Simulation summary

harmonic transition-state theory on r2SCAN+rVV10//rev-vdW-DF2 run on reaction H₂* → 2 H* on Ir(211) precovered with 2.2 MeCp per nm², slab area 1.82 × 10⁻¹⁴ cm² per cell (remark: the same calculation in rev-vdW-DF2 missed its lab check on clean surfaces' barriers; it may split as it lands; the barrier may be too high, as the path starts above the reactants' lowest state; the saddle is mainly another motion than the bond's breaking) finished: log10(k1/s⁻¹), forward step, T = 200 °C = 7.2, log10(k1/s⁻¹), forward step, T = 300 °C = 8.0, log10(k1/s⁻¹), forward step, T = 400 °C = 8.6
harmonic transition-state theory on RPBE//rev-vdW-DF2 run on N₂O(a) → N₂(a) + O(a) on the Mo(110) surface with a preadsorbed oxygen density of 10.7 atoms/nm², slab area 1.12 × 10⁻¹⁴ cm² per cell (remark: the layer rearranges into a higher form than its reference, and a lower one may exist; an adsorbed state may be short-lived; it may split as it lands; the layer has a lower arrangement that the search missed) finished: log10(k1/s⁻¹), forward step, T = 200 °C = 11.9, log10(k1/s⁻¹), forward step, T = 300 °C = 12.1, log10(k1/s⁻¹), forward step, T = 400 °C = 12.3
harmonic transition-state theory on r2SCAN+rVV10//rev-vdW-DF2 run on the reaction N2H4* → 2 NH2* on Ru(0001) precovered with 1.3 dmbd per nm², 1.59 nm² cell, dmbd: 2,3-dimethylbutadiene (remark: the same calculation in rev-vdW-DF2 missed its lab check on clean surfaces' barriers) finished: log10(k1/s⁻¹), forward step, T = 200 °C = 8.8, log10(k1/s⁻¹), forward step, T = 300 °C = 9.6, log10(k1/s⁻¹), forward step, T = 400 °C = 10.1, log10 of the backward rate constant in site⁻¹ s⁻¹ at 300 °C and unit coverages = -6.7
harmonic transition-state theory on RPBE//rev-vdW-DF2 run on dissociation of adsorbed Al(CH₃)₂Cl into adsorbed Al(CH₃)₂ and Cl on Rh(100) (remark: it probably has a faster way to split) finished: log10(k1/s⁻¹), forward step, T = 200 °C = 10.7, log10(k1/s⁻¹), forward step, T = 300 °C = 11.0, log10(k1/s⁻¹), forward step, T = 400 °C = 11.3, log10 of the backward rate constant in site⁻¹ s⁻¹ at 300 °C and unit coverages = 9.5, log10 of the reactive sticking probability at 300 °C = -0.5
harmonic transition-state theory on rev-vdW-DF2 run on the reaction AlH3Cl* + Cu* → AlH2Cl* + CuH* on Al/Cu-terminated η2-CuAl(001) (axes b < c < a) (remark: this method missed its lab check on barriers; no saddle was found on the path) finished: common logarithm of the rate constant of the forward reaction in s⁻¹ per site, at 200 °C and unit coverages = 8.4, common logarithm of the rate constant of the forward reaction in s⁻¹ per site, at 300 °C and unit coverages = 9.2, common logarithm of the rate constant of the forward reaction in s⁻¹ per site, at 400 °C and unit coverages = 9.8, log10 of the backward rate constant in site⁻¹ s⁻¹ at 300 °C and unit coverages = 6.4
harmonic transition-state theory on r2SCAN+rVV10//rev-vdW-DF2 run on cleavage of adsorbed CH₃ to adsorbed CH₂ plus adsorbed H on Al/Ir-terminated IrAl(110) precovered to 7.8 CH₃ per nm², slab area 1.02 × 10⁻¹⁴ cm² per cell (remark: the same calculation in rev-vdW-DF2 missed its lab check on clean surfaces' barriers) finished: log10(k1/s⁻¹), forward step, T = 200 °C = 7.9, log10(k1/s⁻¹), forward step, T = 300 °C = 8.8, log10(k1/s⁻¹), forward step, T = 400 °C = 9.5, log10 of the backward rate constant in site⁻¹ s⁻¹ at 300 °C and unit coverages = 2.9
harmonic transition-state theory on r2SCAN+rVV10//rev-vdW-DF2 run on the reaction SiClCH2CHCH2* → CH2CHCH2* + SiCl* on Ni/Si-terminated NiSi(010) (axes b < a < c) (remark: the same calculation in rev-vdW-DF2 missed its lab check on barriers) finished: log10(k1/s⁻¹), forward step, T = 200 °C = 2.1, log10(k1/s⁻¹), forward step, T = 300 °C = 4.0, log10(k1/s⁻¹), forward step, T = 400 °C = 5.4, log10 of the backward rate constant in site⁻¹ s⁻¹ at 300 °C and unit coverages = 2.7
harmonic transition-state theory on rev-vdW-DF2 run on the reaction Ta(HN(CH3)2)(N(CH3)2)2(NH)* → Ta(N(CH3)2)2(NH)* + HN(CH3)2* on N-terminated ε-TaN(10-11) (remark: this method missed its lab check on barriers) finished: log10(k1/s⁻¹), forward step, T = 200 °C = 10.8, log10(k1/s⁻¹), forward step, T = 300 °C = 11.5, log10(k1/s⁻¹), forward step, T = 400 °C = 12.0, log10 of the backward rate constant in site⁻¹ s⁻¹ at 300 °C and unit coverages = 0.3
harmonic transition-state theory on rev-vdW-DF2 run on the reaction HfCpNCl* → HfCpN* + Cl* on Hf/N-terminated HfN(100) (remark: this method missed its lab check on barriers) finished: log10(k1/s⁻¹), forward step, T = 200 °C = 3.9, log10(k1/s⁻¹), forward step, T = 300 °C = 5.5, log10(k1/s⁻¹), forward step, T = 400 °C = 6.6, log10 of the backward rate constant in site⁻¹ s⁻¹ at 300 °C and unit coverages = 8.2
harmonic transition-state theory on RPBE//rev-vdW-DF2 run on SiH₂Cl₂* ⟶ SiH₂Cl* + Cl* on a 9.0 nm⁻² Cl-precovered, Si-terminated CoSi₂(111) surface, slab area 1.12 × 10⁻¹⁴ cm² per cell (remark: the surface itself rearranges; the barrier may be too high, as the path starts above the reactants' lowest state; may include a further rebuilding of the surface; the reactant is unbound in this method, so this means little) finished: log10(k1/s⁻¹), forward step, T = 200 °C = -43.8, log10(k1/s⁻¹), forward step, T = 300 °C = -34.3, log10(k1/s⁻¹), forward step, T = 400 °C = -27.7
harmonic transition-state theory on optB88-vdW//rev-vdW-DF2 run on surface reaction CHCCHC* → CCHCC* + H* over θ-CuAl₂(101) (Al/Cu termination) (remark: the same calculation in rev-vdW-DF2 missed its lab check on barriers) finished: log10(k1/s⁻¹), forward step, T = 200 °C = -2.6, log10(k1/s⁻¹), forward step, T = 300 °C = 0.2, log10(k1/s⁻¹), forward step, T = 400 °C = 2.1, log10 of the backward rate constant in site⁻¹ s⁻¹ at 300 °C and unit coverages = 3.2
harmonic transition-state theory on rev-vdW-DF2 run on reaction NiCl₂* + H* → NiCl* + HCl* on the Ni(111) surface (remark: this method missed its lab check on barriers; the saddle is only one stage's, and another may be higher; DFT didn't follow the whole path) finished: common logarithm of the rate constant of the forward reaction in s⁻¹ per site, at 200 °C and unit coverages = -5.4, common logarithm of the rate constant of the forward reaction in s⁻¹ per site, at 300 °C and unit coverages = -1.8, common logarithm of the rate constant of the forward reaction in s⁻¹ per site, at 400 °C and unit coverages = 0.7, log10 of the backward rate constant in site⁻¹ s⁻¹ at 300 °C and unit coverages = 12.2